Simulation summary

Within r²SCAN, Cr<sub>3</sub>CoAs<sub>4</sub> (space group P2/m) is found to have an E<sub>f</sub> of -0.32 eV/atom.